With r²SCAN+rVV10, we obtain for hexagonal Pt2B(0001) on top of orthorhombic ZnSb(010) a shortest distance across of 2.50 Å and an interface dipole of 0.843 eV.
Calculations on the YOBr/MoS2 vdW heterojunction with HSE06 with r²SCAN's spin-orbit shift yield a computed lower sheet's gap of 2.07 eV and a computed upper sheet's gap of 5.89 eV.
With r2SCAN, we obtain for Hf2Ti3BN4 (C2/m) a net magnetic moment of 0.00 μB/atom.
Calculations on Fm-3m HfO2(111) on Cmce LaOS(110) with r²SCAN+rVV10 yield a work of separation of 0.800 J/m², a shortest distance across of 2.47 Å and an interface dipole of 1.16 eV.
With r²SCAN+rVV10 with HSE06 band edges, we obtain for cubic ZnSe(110) on top of rhombohedral NaInS2(10-14) a valence offset (film less substrate) of 1.16 eV and a conduction offset (film less substrate) of 0.692 eV.
With r²SCAN+rVV10 with HSE06 band edges, we obtain for I4/mmm Ca4As2O(001) on Fm-3m CaF2(111) a valence offset (film less substrate) of 6.14 eV and a conduction offset (film less substrate) of -1.50 eV.
With r²SCAN+rVV10, we obtain for 1L-GaTe in contact with Cd(0001) a unrelaxed work of separation of 0.349 J/m², a spacing of 3.47 Å, a work function of the contact of 3.93 eV and a change of vacuum level on adding the sheet of -0.0919 eV.
Calculations on F-43m DyNiSb(100) on I4/mmm Sr2TiO4(001) with r²SCAN+rVV10 with HSE06 band edges (remark: 4f levels left out) yield a valence offset (film less substrate) of 3.18 eV and a conduction offset (film less substrate) of 0.0741 eV.
Calculations on rhombohedral AlF3(11-20) on top of cubic Lu2Ti2O7(110), fit 2 with r²SCAN+rVV10 with HSE06 band edges yield a valence offset (film less substrate) of -3.18 eV and a conduction offset (film less substrate) of 3.30 eV.
With r²SCAN+rVV10, we obtain for rhombohedral PdCoO2(01-15) on top of rhombohedral Bi2Se3(0001) a shortest distance across of 2.35 Å and an interface dipole of -0.897 eV.
Calculations on β-KBiS2(10-14) on top of cubic InP(110) with r²SCAN+rVV10 yield a work of separation of 0.580 J/m², a shortest distance across of 2.62 Å and an interface dipole of -1.51 eV.
With r²SCAN+rVV10 with HSE06 band edges, we obtain for the HfSSe/WSe2 vdW heterojunction (remark: this method failed a lab check: barrier for holes) a hole barrier from the lower sheet into the upper of 0.929 eV.